DFT (r2SCAN) predicts that Cu$_3$VTe$_2$Se$_2$ [Cmm2] has a cell volume per atom of 24 A^3/atom.

DFT (r2SCAN) predicts that ThCu3 [P63/mmc] has a shear modulus of 27 GPa and a modulus of elasticity of 74 GPa.

DFT (LDA) gives trinickel boride [Pnma] an incompressibility of 278 GPa.

BEEF-vdW, on RPBE's structures predicts that the (210) surface of NbNiAs [Pnma] has a BEEF-vdW hydrogen adsorption energy E$_{ads}$ of -0.56 eV, a BEEF-vdW sulfur adsorption energy E$_{ads}$ of -2.08 eV and an E$_{ads}$(H) − E$_{ads}$(S) (BEEF-vdW) of 1.52 eV.

r2SCAN+U+rVV10 predicts that MnV$_2$O$_5$ [Cmcm] has a maximum atomic magnetic moment μ$_{max}$ of 3.92 μB, a μ$_{0M}$ of 0.00 T and an energy change from FM to the most stable non-FM ordering of -13 meV per magnetic atom.

the study of adsorption in HSE06+D4 (starting from r2SCAN's structures) gives the (01-15) surface of η-Hf$_3$N$_2$ a H adsorption energy (HSE06+D4) of -1.61 eV.

r2SCANh predicts that MgCdSn2(SO4)6 [R3] has a cell volume per atom of 14 A^3/atom.

r2SCAN+rVV10 gives ScMg$_5$Ga$_2$ [Immm] a calculated band gap of 0.0 eV.

G0W0 with spin-orbit coupling predicts that Sr9Ca17PbO27 [R3m] has a calculated band gap of 4.8 eV.

r2SCAN+rVV10 gives NdBi [Fm-3m] an incompressibility of 57 GPa.

the study of doping limits (r2SCAN, against HSE06's band edges) predicts that Ag2ZnSiTe4 [I-4] has an n-type doping limit below the conduction band minimum of 0.76 eV, a p-type Fermi level limit above E$_v$ of -0.05 eV and a doping limit (lesser of n-type and p-type) of -0.05 eV.

DFT (r2SCAN) gives Nb$_4$W$_2$Mo$_3$ [P-3m1] a cell volume per atom of 17 A^3/atom.